Relaxed structures from a DFT study of Cr on Bi's site in BiSbTe3 (P2/m)

They can include metastable forms and reference structures, such as a clean host or a free molecule. Learned potentials proposed many of the starting structures, and made any amorphous part.

A periodic cell (Bi9CrSb10Te30, charge +3), relaxed in r2SCAN+rVV10 with forces of up to 0.11 eV/Å left:
50
Lattice="-7.5259 8.6777 0.0044 5.0161 4.3389 10.3884 2.5098 8.6777 -10.3928" pbc="T T T"
Sb 1.307 10.806 -8.392
Bi -2.5 13.028 -8.391
Te -3.628 15.506 -6.951
Te 0.101 8.678 -6.682
Te 0.12 12.982 -6.725
Te -1.21 6.521 -3.753
Te 2.471 8.68 -3.754
Te -1.195 10.854 -3.754
Te -1.208 15.141 -3.752
Te 2.484 13.036 -3.699
Te -5.119 12.984 -3.65
Bi 5.009 12.963 -2.067
Sb 1.247 6.512 -1.987
Bi -2.474 8.68 -2.035
Sb -6.273 10.806 -2.001
Sb 1.258 10.808 -2.005
Bi -2.485 13.018 -2.03
Bi -2.5 17.345 -2.037
Sb 1.232 15.17 -1.94
Te -0.012 4.384 0.006
Te 3.769 6.509 0.027
Te 0.006 8.687 0.008
Te 3.773 10.857 0.019
Te -0.002 12.961 0.033
Te 3.77 15.166 0.04
Te 0.007 17.355 0.02
Te -3.929 6.739 0.168
Te -3.91 10.606 0.204
Te -7.25 8.678 0.264
Cr -5.059 8.672 1.834
Sb -1.294 6.478 1.949
Bi 2.553 4.352 2.001
Sb -1.284 10.874 1.994
Sb 6.286 10.878 2.004
Sb -1.229 15.234 2.039
Bi 2.471 8.682 2.067
Bi 2.469 13.019 2.082
Te 1.432 1.85 3.436
Te -2.884 8.653 3.359
Te 1.145 6.487 3.745
Te 5.137 8.714 3.725
Te -2.446 13.005 3.717
Te 1.123 10.812 3.789
Te 1.213 15.232 3.786
Te 3.81 6.54 6.644
Te -3.696 10.818 6.597
Te -0.124 8.672 6.717
Te -0.078 13.056 6.672
Sb -1.251 10.844 8.337
Bi 2.544 8.667 8.365

A periodic cell (Bi9CrSb10Te30, charge +3, atomic moments summing to 2 μB), relaxed in r2SCAN+rVV10:
50
Lattice="-7.5259 8.6777 0.0044 5.0161 4.3389 10.3884 2.5098 8.6777 -10.3928" pbc="T T T"
Te -4.845 17.335 -10.199
Sb 1.316 10.827 -8.379
Bi -2.513 13.041 -8.348
Te -3.672 15.435 -6.879
Te 0.101 8.668 -6.663
Te 0.102 13.006 -6.666
Te -1.185 6.519 -3.786
Te -1.195 10.863 -3.794
Te 2.448 8.654 -3.741
Te -5.096 13.011 -3.687
Te 2.481 12.985 -3.727
Te -1.21 15.159 -3.736
Bi -2.472 8.678 -2.053
Bi 5.007 12.978 -2.071
Sb 1.251 6.487 -2.014
Sb 1.257 10.785 -2.034
Sb -6.288 10.854 -2.014
Bi -2.475 13.023 -2.033
Sb 1.266 15.156 -1.955
Bi -2.501 17.344 -2.018
Te -0.014 4.321 0.011
Te 0.002 8.667 0.017
Te 3.75 10.85 0.005
Te 0.014 13.013 0.02
Te -3.752 15.185 0.011
Te 3.773 15.172 -0.006
Te 0.01 17.363 0.016
Te -3.869 6.662 0.132
Te -3.877 10.673 0.144
Cr -5.033 8.663 1.797
Bi 2.48 4.334 2.04
Sb -1.309 6.535 2.024
Sb -1.309 10.849 1.994
Sb 6.32 10.907 2.004
Sb -1.25 15.216 2.018
Bi 2.479 8.695 2.091
Bi 2.472 13.031 2.084
Te 1.371 1.9 3.52
Te -2.769 8.68 3.45
Te 5.124 8.675 3.721
Te -2.446 13.01 3.702
Te 1.147 6.491 3.805
Te 1.151 10.824 3.801
Te 1.181 15.207 3.799
Te 3.793 6.541 6.61
Te -3.667 10.831 6.602
Te -0.085 8.703 6.682
Te -0.078 13.051 6.674
Bi 2.528 8.662 8.349
Sb -1.237 10.838 8.333

A periodic cell (Bi9CrSb10Te30, charge +1, atomic moments summing to 2 μB), relaxed in r2SCAN+rVV10 with forces of up to 0.12 eV/Å left:
50
Lattice="-7.5259 8.6777 0.0044 5.0161 4.3389 10.3884 2.5098 8.6777 -10.3928" pbc="T T T"
Sb 1.318 10.824 -8.398
Bi -2.505 13.051 -8.359
Te -3.662 15.46 -6.908
Te 0.101 8.674 -6.687
Te 0.114 13.006 -6.685
Te -1.2 6.51 -3.764
Te -1.198 10.862 -3.774
Te 2.442 8.669 -3.718
Te -5.091 13.031 -3.69
Te 2.473 12.987 -3.71
Te -1.209 15.156 -3.725
Bi 5.01 12.972 -2.053
Sb 1.249 6.49 -1.993
Bi -2.487 8.68 -2.042
Sb 1.248 10.795 -1.992
Sb -6.293 10.854 -1.99
Bi -2.485 13.02 -2.028
Bi -2.501 17.335 -2.01
Sb 1.264 15.154 -1.928
Te -0.001 4.34 -0.01
Te 0.008 8.681 0.007
Te 3.743 10.85 0.006
Te 0.003 13.006 0.015
Te -3.753 15.183 0.017
Te 3.767 15.173 0.001
Te 0.014 17.346 0.001
Te -3.865 6.664 0.11
Te -7.356 8.671 0.129
Te -3.863 10.689 0.13
Cr -5.021 8.669 1.767
Bi 2.492 4.325 2.036
Sb -1.298 6.515 2.007
Sb -1.292 10.844 1.997
Sb 6.31 10.898 1.989
Sb -1.241 15.209 2.025
Bi 2.482 8.682 2.083
Bi 2.475 13.032 2.069
Te -2.779 8.667 3.438
Te 1.381 1.894 3.499
Te 5.133 8.688 3.714
Te -2.439 13.003 3.703
Te 1.16 6.491 3.793
Te 1.162 10.826 3.793
Te 1.202 15.22 3.788
Te 3.791 6.531 6.624
Te -3.685 10.825 6.626
Te -0.113 8.687 6.707
Te -0.09 13.04 6.698
Bi 2.517 8.66 8.345
Sb -1.265 10.839 8.395

A periodic cell (Bi9CrSb10Te30, charge -1, atomic moments summing to 3.3 μB), relaxed in r2SCAN+rVV10:
50
Lattice="-7.5259 8.6777 0.0044 5.0161 4.3389 10.3884 2.5098 8.6777 -10.3928" pbc="T T T"
Sb 1.332 10.841 -8.437
Bi -2.497 13.083 -8.346
Te -3.677 15.422 -6.874
Te 0.109 8.674 -6.726
Te 0.104 13 -6.701
Te -1.221 6.505 -3.756
Te 2.429 8.681 -3.687
Te -1.223 10.84 -3.746
Te 2.458 12.982 -3.677
Te -5.092 13.05 -3.681
Te -1.229 15.143 -3.714
Sb 1.245 6.5 -1.99
Bi -2.513 8.674 -2.024
Sb 1.269 10.831 -1.982
Sb -6.298 10.868 -1.982
Bi -2.5 12.99 -2.005
Bi 5.083 12.991 -1.976
Sb 1.275 15.135 -1.96
Bi -2.495 17.325 -2.017
Te -0.016 4.334 -0.039
Te 3.757 6.5 0.003
Te -7.452 8.677 0.036
Te -0.002 8.678 0.011
Te 3.748 10.847 0
Te 0.001 13.005 0
Te 3.748 15.19 -0.012
Te 0.013 17.331 0.003
Te -3.867 6.648 0.109
Te -3.854 10.709 0.104
Cr -4.989 8.679 1.83
Bi 2.472 4.304 2.028
Sb -1.286 6.552 2.031
Sb -1.284 10.812 2.026
Sb 6.344 10.891 1.978
Bi 2.495 13.035 2.044
Sb -1.232 15.207 2.01
Bi 2.487 8.674 2.061
Te 1.345 1.941 3.525
Te -2.584 8.667 3.547
Te 5.132 8.687 3.682
Te -2.46 12.987 3.689
Te 1.193 6.485 3.771
Te 1.2 10.844 3.761
Te 1.211 15.211 3.764
Te 3.771 6.532 6.63
Te -3.729 10.83 6.631
Te -0.129 8.675 6.694
Te -0.102 13.025 6.699
Bi 2.475 8.668 8.322
Sb -1.274 10.839 8.388

A periodic cell (Bi9CrSb10Te30, atomic moments summing to 2.7 μB), relaxed in r2SCAN+rVV10 with forces of up to 0.12 eV/Å left:
50
Lattice="-7.5259 8.6777 0.0044 5.0161 4.3389 10.3884 2.5098 8.6777 -10.3928" pbc="T T T"
Sb 1.343 10.823 -8.404
Bi -2.481 13.061 -8.352
Te -3.635 15.477 -6.908
Te 0.118 8.665 -6.693
Te 0.132 13.002 -6.68
Te -1.192 10.851 -3.75
Te -1.193 6.507 -3.745
Te 2.457 8.674 -3.686
Te 2.479 12.987 -3.688
Te -5.076 13.057 -3.675
Te -1.192 15.149 -3.696
Sb 1.26 6.508 -1.965
Bi -2.485 8.676 -2.023
Sb 1.26 10.807 -1.97
Sb -6.286 10.861 -1.986
Bi -2.482 13.01 -2.013
Bi 5.022 12.975 -2.015
Bi -2.486 17.331 -1.982
Sb 1.278 15.154 -1.913
Te 0.004 4.336 -0.01
Te 0.016 8.686 0.016
Te 3.758 10.852 0.017
Te 0.015 13.006 0.024
Te -3.742 15.182 0.028
Te 3.782 15.176 0.012
Te 0.03 17.335 0.013
Te -3.852 6.663 0.11
Te -7.349 8.677 0.109
Te -3.85 10.696 0.121
Cr -5.009 8.677 1.751
Bi 2.503 4.322 2.035
Sb -1.288 6.509 1.999
Sb -1.28 10.844 2.008
Sb 6.329 10.89 1.991
Sb -1.219 15.208 2.027
Bi 2.491 8.676 2.079
Bi 2.494 13.034 2.063
Te -2.773 8.665 3.438
Te 1.396 1.892 3.496
Te 5.146 8.689 3.709
Te -2.431 13 3.712
Te 1.172 6.494 3.784
Te 1.175 10.826 3.79
Te 1.22 15.225 3.79
Te 3.795 6.522 6.647
Te -0.112 8.667 6.706
Te -3.69 10.822 6.658
Te -0.081 13.031 6.705
Bi 2.524 8.662 8.343
Sb -1.255 10.836 8.393

A periodic cell (Bi9CrSb10Te30, net moment 3 μB), relaxed in HSE06:
50
Lattice="-7.5259 8.6777 0.0044 5.0161 4.3389 10.3884 2.5098 8.6777 -10.3928" pbc="T T T"
Sb 1.352 10.832 -8.413
Bi -2.482 13.071 -8.362
Te -3.639 15.475 -6.942
Te 0.133 8.666 -6.736
Te 0.131 13.01 -6.719
Te -1.188 6.504 -3.708
Te -1.191 10.846 -3.71
Te 2.436 8.673 -3.642
Te -5.094 13.038 -3.634
Te 2.478 12.999 -3.641
Te -1.191 15.137 -3.65
Sb 1.261 6.497 -1.964
Bi -2.487 8.671 -2.011
Sb 1.259 10.804 -1.961
Sb -6.284 10.85 -1.975
Bi -2.483 13.007 -2.003
Bi 5.015 12.972 -2.002
Bi -2.492 17.326 -1.968
Sb 1.279 15.157 -1.902
Te 0.003 4.336 -0.014
Te 0.014 8.687 0.011
Te 3.766 10.85 0.011
Te 0.019 13.006 0.018
Te -3.747 15.179 0.023
Te 3.774 15.177 0.01
Te 0.033 17.33 0.008
Te -3.851 6.662 0.116
Te -7.356 8.681 0.109
Te -3.844 10.697 0.123
Cr -5.014 8.682 1.728
Bi 2.497 4.314 2.023
Sb -1.292 6.521 1.999
Sb -1.282 10.843 2.007
Sb 6.343 10.898 1.991
Bi 2.496 13.036 2.046
Sb -1.222 15.211 2.023
Bi 2.489 8.68 2.065
Te -2.758 8.672 3.394
Te 1.383 1.898 3.467
Te 1.17 6.499 3.739
Te 5.148 8.688 3.67
Te 1.176 10.833 3.749
Te -2.433 12.997 3.675
Te 1.216 15.219 3.749
Te 3.801 6.524 6.686
Te -3.678 10.823 6.699
Te -0.086 13.03 6.733
Te -0.101 8.672 6.755
Bi 2.529 8.657 8.356
Sb -1.249 10.834 8.397

A periodic cell (Bi9CrSb10Te30, charge -1, net moment 4 μB), relaxed in HSE06:
50
Lattice="-7.5259 8.6777 0.0044 5.0161 4.3389 10.3884 2.5098 8.6777 -10.3928" pbc="T T T"
Sb 1.335 10.845 -8.429
Bi -2.497 13.093 -8.368
Te -3.696 15.424 -6.914
Te 0.12 8.674 -6.753
Te 0.105 13.009 -6.729
Te -1.206 6.506 -3.722
Te 2.415 8.681 -3.664
Te -1.235 10.837 -3.72
Te 2.405 12.995 -3.671
Te -1.236 15.129 -3.678
Te -5.118 13.029 -3.644
Sb 1.242 6.501 -1.983
Bi -2.513 8.672 -2.01
Sb 1.257 10.838 -1.986
Sb -6.304 10.864 -1.964
Bi -2.504 12.985 -1.991
Bi 5.064 12.99 -1.973
Sb 1.268 15.123 -1.951
Bi -2.5 17.32 -1.993
Te 0.007 4.324 -0.037
Te 3.76 6.503 -0.001
Te -0.002 8.675 0.01
Te 3.727 10.844 -0.02
Te 0.012 13.018 -0.013
Te 3.737 15.188 -0.028
Te 0.001 17.332 0.008
Te -3.87 6.657 0.12
Te -3.843 10.708 0.108
Cr -4.984 8.686 1.819
Bi 2.482 4.295 2.014
Sb -1.273 6.575 2.039
Bi 2.496 8.676 2.04
Sb -1.269 10.805 2.044
Sb 6.346 10.898 1.96
Bi 2.5 13.039 2.022
Sb -1.233 15.203 2.001
Te 1.325 1.948 3.488
Te -2.5 8.675 3.579
Te 5.137 8.68 3.648
Te 1.192 6.488 3.732
Te 1.219 10.849 3.731
Te -2.449 12.974 3.671
Te 1.196 15.205 3.722
Te 3.786 6.541 6.675
Te -0.099 8.682 6.729
Te -3.703 10.823 6.669
Te -0.104 13.016 6.726
Bi 2.493 8.669 8.36
Sb -1.264 10.834 8.386
Te 5.009 4.335 10.368

A periodic cell (Bi9CrSb10Te30, charge +3), relaxed in HSE06 with forces of up to 0.10 eV/Å left:
50
Lattice="-7.5259 8.6777 0.0044 5.0161 4.3389 10.3884 2.5098 8.6777 -10.3928" pbc="T T T"
Sb 1.319 10.824 -8.373
Bi -2.514 13.042 -8.384
Te -3.638 15.513 -6.989
Te 0.113 8.684 -6.697
Te 0.12 12.998 -6.737
Te -1.186 6.527 -3.744
Te 2.466 8.66 -3.714
Te -1.174 10.865 -3.743
Te 2.486 13.016 -3.672
Te -1.2 15.123 -3.677
Te -5.122 12.975 -3.623
Bi -2.454 8.684 -2.06
Bi 4.987 12.965 -2.073
Sb 1.253 6.494 -1.987
Sb -6.284 10.841 -1.989
Sb 1.267 10.784 -2.003
Bi -2.472 13.009 -2.016
Bi -2.507 17.339 -2.014
Sb 1.24 15.182 -1.903
Te -0.027 4.374 -0.017
Te 0.003 8.678 -0.014
Te 3.763 10.839 -0.001
Te 0.012 12.968 0.023
Te -3.764 15.174 0.01
Te 3.786 15.173 0.025
Te 0.023 17.348 0.014
Te -3.9 6.729 0.174
Te -3.911 10.622 0.201
Te -7.244 8.655 0.264
Cr -5.07 8.685 1.739
Bi 2.507 4.339 2.022
Sb -1.325 6.525 1.995
Sb -1.304 10.854 2
Sb 6.306 10.908 2.035
Sb -1.244 15.231 2.015
Bi 2.479 8.688 2.073
Bi 2.454 13.026 2.057
Te -2.881 8.664 3.339
Te 1.427 1.841 3.417
Te 5.125 8.675 3.693
Te -2.457 12.99 3.669
Te 1.187 15.208 3.745
Te 1.143 6.494 3.752
Te 1.138 10.819 3.761
Te 3.814 6.546 6.67
Te -0.116 8.693 6.739
Te -3.663 10.819 6.654
Te -0.106 13.072 6.696
Sb -1.233 10.85 8.329
Bi 2.545 8.668 8.365

A periodic cell (Bi9CrSb10Te30, charge +3, net moment 2 μB), relaxed in HSE06:
50
Lattice="-7.5259 8.6777 0.0044 5.0161 4.3389 10.3884 2.5098 8.6777 -10.3928" pbc="T T T"
Te -4.865 17.337 -10.203
Sb 1.32 10.837 -8.381
Bi -2.511 13.049 -8.344
Te -3.684 15.425 -6.919
Te 0.113 8.666 -6.695
Te 0.099 13.012 -6.689
Te -1.178 6.516 -3.757
Te -1.191 10.864 -3.767
Te 2.431 8.651 -3.697
Te -5.112 12.993 -3.652
Te 2.467 12.993 -3.695
Te -1.206 15.151 -3.693
Bi -2.472 8.677 -2.052
Bi 5.003 12.977 -2.063
Sb 1.246 6.476 -2.013
Sb -6.282 10.847 -2.011
Sb 1.257 10.784 -2.026
Bi -2.474 13.02 -2.022
Bi -2.502 17.335 -2.001
Sb 1.27 15.157 -1.946
Te -0.019 4.315 0.004
Te 0 8.662 0.014
Te 3.752 10.85 -0.002
Te 0.022 13.022 0.016
Te -3.75 15.183 0.011
Te 3.764 15.174 -0.01
Te 0.02 17.364 0.015
Te -3.867 6.657 0.133
Te -3.868 10.681 0.145
Cr -5.036 8.672 1.775
Bi 2.47 4.328 2.036
Sb -1.321 6.546 2.035
Sb -1.311 10.849 1.998
Sb 6.333 10.917 2.002
Sb -1.247 15.218 2.017
Bi 2.477 8.697 2.089
Bi 2.47 13.03 2.078
Te -2.748 8.694 3.421
Te 1.354 1.913 3.491
Te 5.127 8.669 3.69
Te -2.445 13.01 3.67
Te 1.142 6.495 3.768
Te 1.151 10.827 3.768
Te 1.176 15.196 3.767
Te 3.807 6.544 6.636
Te -3.658 10.833 6.638
Te -0.072 8.704 6.712
Te -0.082 13.049 6.688
Sb -1.227 10.831 8.326
Bi 2.529 8.656 8.351

A periodic cell (Bi9CrSb10Te30, net moment 3 μB), relaxed in DD-RSH-CAM:
50
Lattice="-7.5259 8.6777 0.0044 5.0161 4.3389 10.3884 2.5098 8.6777 -10.3928" pbc="T T T"
Sb 1.348 10.832 -8.407
Bi -2.482 13.067 -8.347
Te -3.648 15.459 -6.897
Te 0.134 8.665 -6.711
Te 0.133 13.006 -6.691
Te -1.191 6.506 -3.74
Te 2.434 8.676 -3.667
Te -1.197 10.847 -3.743
Te -5.098 13.044 -3.662
Te 2.469 13.001 -3.671
Te -1.19 15.143 -3.682
Sb 1.26 6.5 -1.97
Bi -2.489 8.672 -2.026
Sb 1.257 10.809 -1.969
Sb -6.287 10.855 -1.987
Bi -2.487 13.007 -2.017
Bi 5.015 12.974 -2.017
Bi -2.492 17.327 -1.983
Sb 1.277 15.158 -1.912
Te 0.003 4.336 -0.015
Te 0.012 8.685 0.012
Te 3.766 10.851 0.012
Te 0.017 13.005 0.019
Te -3.746 15.178 0.024
Te 3.777 15.179 0.01
Te 0.033 17.332 0.009
Te -3.843 6.645 0.105
Te -7.373 8.679 0.1
Te -3.834 10.713 0.113
Cr -5.011 8.682 1.748
Bi 2.499 4.315 2.036
Sb -1.286 6.519 2.008
Sb -1.276 10.84 2.015
Sb 6.34 10.891 1.997
Sb -1.222 15.207 2.028
Bi 2.492 8.68 2.077
Bi 2.5 13.035 2.058
Te -2.733 8.67 3.434
Te 1.376 1.914 3.514
Te 5.148 8.685 3.696
Te -2.429 12.994 3.701
Te 1.175 6.498 3.772
Te 1.184 10.832 3.781
Te 1.219 15.217 3.781
Te 3.799 6.522 6.649
Te -0.104 8.67 6.728
Te -3.681 10.822 6.667
Te -0.088 13.033 6.706
Bi 2.525 8.658 8.34
Sb -1.25 10.836 8.391

A periodic cell (Bi9CrSb10Te30, charge -1, net moment 4 μB), relaxed in DD-RSH-CAM:
50
Lattice="-7.5259 8.6777 0.0044 5.0161 4.3389 10.3884 2.5098 8.6777 -10.3928" pbc="T T T"
Sb 1.338 10.845 -8.43
Bi -2.497 13.088 -8.353
Te -3.7 15.399 -6.854
Te 0.118 8.673 -6.728
Te 0.109 13.003 -6.698
Te -1.217 6.509 -3.751
Te 2.417 8.683 -3.685
Te -1.225 10.837 -3.744
Te -5.108 13.04 -3.667
Te 2.429 12.995 -3.685
Te -1.227 15.13 -3.705
Sb 1.24 6.499 -1.987
Bi -2.511 8.67 -2.023
Sb 1.26 10.836 -1.983
Sb -6.303 10.867 -1.981
Bi -2.499 12.989 -2.006
Bi 5.049 12.991 -1.992
Sb 1.267 15.131 -1.957
Bi -2.496 17.321 -2.01
Te -0.008 4.329 -0.041
Te -0.005 8.675 0.009
Te 3.741 10.845 -0.01
Te 0.006 13.012 -0.006
Te -3.764 15.181 0.003
Te 3.75 15.191 -0.021
Te 0.007 17.333 0.005
Te -3.858 6.632 0.092
Te -3.833 10.728 0.082
Cr -4.991 8.684 1.829
Bi 2.473 4.3 2.022
Sb -1.283 6.559 2.031
Sb -1.272 10.813 2.027
Sb 6.348 10.893 1.971
Bi 2.497 13.038 2.034
Sb -1.231 15.201 2.004
Bi 2.49 8.679 2.053
Te 1.322 1.968 3.541
Te -2.514 8.675 3.592
Te 5.136 8.681 3.676
Te -2.451 12.98 3.689
Te 1.187 6.494 3.77
Te 1.208 10.846 3.768
Te 1.2 15.207 3.763
Te 3.775 6.53 6.648
Te -0.106 8.672 6.702
Te -3.712 10.829 6.651
Te -0.099 13.025 6.705
Bi 2.491 8.665 8.334
Sb -1.265 10.831 8.383
Te -2.5 13.015 10.373

A periodic cell (Bi9CrSb10Te30, charge +3), relaxed in DD-RSH-CAM:
50
Lattice="-7.5259 8.6777 0.0044 5.0161 4.3389 10.3884 2.5098 8.6777 -10.3928" pbc="T T T"
Sb 1.282 10.828 -8.353
Bi -2.538 13.052 -8.362
Te -3.671 15.468 -6.904
Te 0.105 8.668 -6.664
Te 0.095 13.009 -6.708
Te -1.179 6.528 -3.773
Te -1.189 10.862 -3.773
Te 2.46 8.671 -3.732
Te -5.11 13.005 -3.666
Te 2.465 13.001 -3.727
Te -1.194 15.137 -3.714
Bi -2.456 8.682 -2.066
Bi 4.997 12.984 -2.087
Sb 1.262 6.501 -2.001
Sb 1.27 10.796 -2.012
Sb -6.287 10.854 -2.011
Bi -2.485 13.01 -2.033
Bi -2.504 17.351 -2.02
Sb 1.217 15.178 -1.937
Te -0.008 4.353 -0.025
Te 0.009 8.686 -0.009
Te 3.748 10.836 -0.012
Te 0.023 12.985 0.007
Te -3.762 15.163 0.015
Te 3.808 15.161 0.021
Te 0.017 17.35 -0.009
Te -3.859 6.699 0.172
Te -7.303 8.662 0.192
Te -3.891 10.668 0.154
Cr -5.069 8.69 1.773
Bi 2.502 4.316 2.029
Sb -1.294 6.531 2.014
Sb -1.321 10.84 1.998
Sb 6.322 10.903 2.042
Sb -1.252 15.211 2.033
Bi 2.486 8.691 2.107
Bi 2.449 13.02 2.081
Te -2.819 8.655 3.396
Te 1.386 1.865 3.501
Te 5.128 8.66 3.724
Te -2.446 12.989 3.693
Te 1.16 6.478 3.807
Te 1.137 10.816 3.797
Te 1.189 15.202 3.786
Te 3.789 6.545 6.607
Te -3.643 10.822 6.646
Te -0.104 8.71 6.7
Te -0.084 13.066 6.672
Bi 2.543 8.661 8.338
Sb -1.213 10.856 8.341

A periodic cell (Bi9CrSb10Te30, charge +3, net moment 2 μB), relaxed in DD-RSH-CAM:
50
Lattice="-7.5259 8.6777 0.0044 5.0161 4.3389 10.3884 2.5098 8.6777 -10.3928" pbc="T T T"
Te -4.882 17.333 -10.225
Sb 1.317 10.836 -8.37
Bi -2.513 13.049 -8.33
Te -3.692 15.411 -6.875
Te 0.11 8.664 -6.67
Te 0.096 13.01 -6.668
Te -1.182 6.517 -3.788
Te -1.194 10.865 -3.792
Te 2.432 8.655 -3.724
Te -5.111 13.002 -3.68
Te 2.461 12.998 -3.723
Te -1.204 15.158 -3.723
Bi -2.475 8.677 -2.065
Bi 5.005 12.98 -2.079
Sb 1.249 6.476 -2.027
Sb 1.259 10.789 -2.039
Sb -6.284 10.851 -2.023
Bi -2.479 13.018 -2.036
Sb 1.269 15.156 -1.96
Bi -2.502 17.338 -2.019
Te -0.014 4.317 0.004
Te -0.001 8.665 0.016
Te 3.749 10.85 -0.001
Te 0.017 13.02 0.018
Te -3.752 15.183 0.01
Te 3.766 15.174 -0.009
Te 0.016 17.361 0.013
Te -3.859 6.643 0.122
Te -3.856 10.695 0.133
Cr -5.035 8.673 1.793
Sb -1.31 6.546 2.044
Sb -1.306 10.844 2.009
Sb 6.33 10.91 2.012
Sb -1.248 15.213 2.024
Bi 2.474 4.329 2.055
Bi 2.482 8.699 2.103
Bi 2.475 13.028 2.091
Te 1.349 1.928 3.54
Te -2.724 8.689 3.456
Te 5.124 8.662 3.716
Te -2.441 13.005 3.697
Te 1.15 6.492 3.802
Te 1.156 10.826 3.797
Te 1.177 15.193 3.793
Te 3.804 6.544 6.606
Te -3.666 10.836 6.604
Te -0.072 8.701 6.693
Te -0.081 13.051 6.668
Bi 2.524 8.66 8.341
Sb -1.235 10.835 8.322
